Formula & Symmetry & Case & Method & Tensile surface stress averaged over directions [N/m] \\
\hline
delta-GeS2 & I41/acd & (112) surface, ending in 0.5 S (out of 5 S) over Ge, 4.5 S (out of 5 S) and 3 S & r²SCAN+rVV10 & 0.1 \\
Sc$_{2}$S(110) surface & #129 & terminated by Sc$_{2}$S over Sc$_{2}$S & DFT (r2SCAN) & 0.9 \\
LaFe$_{2}$P$_{2}$(001) surface & #139 & terminated by half a plane of La over P & DFT (r2SCAN) & -0.1 \\
BaCaVO(PO4)2 & P21/c & (100) surface, ending in half a plane of O over half a plane of O and O & r²SCAN+U & 0.7 \\
TaSi2 & I4/mmm & (110) surface, ending in TaSi2 over TaSi2 & DFT (r2SCAN) & 2.9 \\
Sr$_{4}$Ir$_{6}$O$_{19}$(100) surface & #197 & terminated by 2 O over IrO$_{2}$ & DFT (r2SCAN) & 0.2 \\
InGeSbO$_{6}$(100) surface & #102 & terminated by 2 O over O & DFT (r2SCAN) & 1.5 \\
BaZn$_{2}$Si$_{2}$(103) surface & #139 & terminated by Zn over Si & DFT (r2SCAN) & 1.6 \\
Sb$_{3}$O$_{4}$Cl(100) surface & #13 & terminated by half a plane of Cl over Sb & DFT (r2SCAN) & 0.3 \\
BaMoOF$_{4}$(010) surface & #57 & terminated by 3 F over Ba & r²SCAN+U & 0.9 \\
florenskyite (TiFeP) & - & (001) surface plane, terminated by Fe over P & DFT (r2SCAN) & 1.4 \\
CuRuF$_{6}$(1-11) surface & #2 & terminated by half a plane of F over 2 F and CuRu & DFT (r2SCAN) & 1.4 \\
CuHg2InS4 & Pmn21 & (010) surface, ending in 2 Hg over 2 S & DFT (r2SCAN) & 0.1 \\
ThSiTe(116) surface & #139 & terminated by Te over Th & r²SCAN+rVV10 & 0.4 \\
Bi$_{2}$TiO$_{5}$(110) surface & #36 & terminated by Bi over O & DFT (r2SCAN) & 0.3 \\
MnGaSe$_{3}$(100) surface & #62 & terminated by Se over Se and Mn & DFT (r2SCAN) & 0.2 \\
face-centered cubic Sr(111) surface & - & terminated by Sr over Sr & DFT (r2SCAN) & 0.0 \\
Ti2Se3 & R-3 & (0001) surface, ending in half a plane of Ti over 3 Se & DFT (r2SCAN) & -0.5 \\
Sc$_{6}$AsS$_{5}$(010) surface & #12 & terminated by Sc$_{2}$S$_{2}$ over Sc$_{2}$AsS & DFT (r2SCAN) & 1.1 \\
L21 Ni$_{2}$ZrSn(110) surface & - & terminated by Ni$_{2}$ZrSn over Ni$_{2}$ZrSn & DFT (r2SCAN) & 2.8 \\
Ca5MgZn2 & I4/mcm & (110) surface, ending in half a plane of Ca2Mg2 over 2 Ca & DFT (r2SCAN) & 0.3 \\
L12 ScIr$_{3}$(111) surface & - & terminated by ScIr$_{3}$ over ScIr$_{3}$ & DFT (r2SCAN) & 2.8 \\
Ti$_{6}$SiN$_{4}$(130) surface & #63 & terminated by half a plane of Si over Ti & DFT (r2SCAN) & 3.2 \\
Ti$_{3}$Rh$_{2}$Pt(131) surface & #65 & terminated by Ti$_{3}$Rh$_{2}$Pt over Ti$_{3}$Rh$_{2}$Pt & DFT (r2SCAN) & 2.3 \\